Calculated properties

rev-vdW-DF2 gives R-stacked bilayer MoSe<sub>2</sub> halfway between the AbA BcB and AbA CaC stackings (stacking listed bottom to top, anions in uppercase, under an out-of-plane electric field D/ε0, positive pointing up, fixed atomic positions) (remark: not checked against measurements) an energy difference ΔE with respect to the AbA BcB stacking order at -2 V/nm of 17.93 meV per unit cell, an energy difference ΔE with respect to the AbA BcB stacking order at -1 V/nm of 17.67 meV per unit cell, an energy difference ΔE with respect to the AbA BcB stacking order at -0.4 V/nm of 17.51 meV per unit cell, an energy difference ΔE with respect to the AbA BcB stacking order at 0 V/nm of 17.40 meV per unit cell, an energy difference ΔE with respect to the AbA BcB stacking order at 0.4 V/nm of 17.28 meV per unit cell and an energy difference ΔE with respect to the AbA BcB stacking order at 1 V/nm of 17.11 meV per unit cell.